First-principles data

Li3ZnSc8Ni4 (I4/mmm) was studied in r²SCAN, where its ΔH_f equals -0.25 eV/atom.
Within optB88-vdW, Al4BP5 (R3m) (remark: doubtful: it includes the strain energy of another functional's geometry) is found to have a ΔH_f of -0.53 eV/atom.
Within r2SCAN+D3(BJ), Ba2PbS3 (P-3m1) (remark: doubtful: it includes the strain energy of another functional's geometry) is found to have a ΔH_f of -1.89 eV/atom.
Within PET-OMat-S (machine-learned potential), Rh4Ni (R-3m) is found to have a ΔH_f of 0.03 eV/atom.
Within PET-OMat-S+D3(BJ) (machine-learned potential), Hf2Sn3S4Se6 (P3m1) is found to have a ΔH_f of -0.86 eV/atom.
Ta6Bi2P (P-62m) was studied in r²SCAN, where its ΔH_f equals 0.05 eV/atom.
Within r²SCAN, PuO (R-3m) (remark: doubtful: it includes the strain energy of another functional's geometry) is found to have a ΔH_f of -2.99 eV/atom.
ordered W0.5Mo0.5Se0.75Te1.25 (Cm) was studied in rev-vdW-DF2, where its ΔH_f equals -0.31 eV/atom.
O1-nickel dioxide (P-3m1) (input structure in space group P-3m1) was studied in LDA, where its ΔH_f equals -0.98 eV/atom.
Within vdW-DF3-opt1, NaLi2InF6 (R3) (remark: doubtful: it includes the strain energy of another functional's geometry) is found to have a ΔH_f of -2.86 eV/atom.
Ta2TiSiC4 (P3m1) (P3m1 order with 20% unlike pairs) was studied in HSE06 (remark: doubtful: it includes the strain energy of another functional's geometry), where its ΔH_f equals -0.11 eV/atom.
Within rVV10, LiAu4 (Immm) (remark: doubtful: it includes the strain energy of another functional's geometry) is found to have a ΔH_f of -0.23 eV/atom.
Within r²SCAN, V2Mn3CoGe2 (R3m) is found to have a ΔH_f of -0.18 eV/atom.
Within HSE06, La4RhCu3 (Pmm2) is found to have a ΔH_f of -0.36 eV/atom.
arsenic monosulfide (Fm-3m) was studied in HSE06+D3(BJ) (remark: doubtful: it includes the strain energy of another functional's geometry), where its ΔH_f equals 0.27 eV/atom. As measured, AsS (realgar (α), P21/c) has a formation enthalpy of -36.4 kJ/mol (298 K).
Zn6SSeTe4 (Cm) was studied in MACE-MPA-0 (machine-learned potential), where its ΔH_f equals -0.45 eV/atom.
Y3Mg4Al2 (C2/m) was studied in PET-OMat-S (machine-learned potential), where its ΔH_f equals -0.21 eV/atom.
Y2Ga3 (Cmcm) was studied in HSE06, where its ΔH_f equals -0.77 eV/atom.
Within r²SCAN, ordered HfS0.5Se0.5Te (Pmm2) is found to have a ΔH_f of -1.13 eV/atom.
MgAg2SiTeSe3 (Cm) (Cm site ordering, fraction of unlike pairs = 50%) was studied in r²SCAN, where its ΔH_f equals -0.44 eV/atom.
Within LDA, CuLi8 (I4/mmm) (remark: doubtful: it includes the strain energy of another functional's geometry) is found to have a ΔH_f of 0.03 eV/atom.
Zr8Ru3Pd (P4/mmm) was studied in PET-OMat-S (machine-learned potential), where its ΔH_f equals -0.43 eV/atom.
Al8N7As (Fmm2) was studied in PET-OMAD-S+D3(BJ) (machine-learned potential), where its ΔH_f equals -1.23 eV/atom.
SrPtP6 (C2/m) was studied in WC, where its ΔH_f equals -0.48 eV/atom.
Within PBEsol, ordered CaHf0.5Ti0.5O3 (P4/mbm) is found to have a ΔH_f of -3.33 eV/atom.
Within r2SCAN-L, TiSn3S6Te2 (P3m1) (remark: doubtful: it includes the strain energy of another functional's geometry) is found to have a ΔH_f of -0.58 eV/atom.
Ti2FeN (R-3m) was studied in MACE-MPA-0 (machine-learned potential) (remark: doubtful: it relaxed to a cell whose proportions differ from the given one's by over 8%), where its ΔH_f equals -0.92 eV/atom.
BaLaMn2S5 (P4/mmm) was studied in MACE-MPA-0 (machine-learned potential), where its ΔH_f equals -1.38 eV/atom.
Ti4FeRh (P4/mmm) was studied in r²SCAN, where its ΔH_f equals -0.38 eV/atom.
Within PBEsol, ordered SnS0.75Te0.25 (Amm2) is found to have a ΔH_f of -0.38 eV/atom.
PSeCl (P21/m) was studied in RPA@r2SCAN (remark: doubtful: it includes the strain energy of another functional's geometry), where its ΔH_f equals -0.17 eV/atom.
NaBaAgGeS4 (I-4) was studied in PET-OMat-S (machine-learned potential), where its ΔH_f equals -0.99 eV/atom.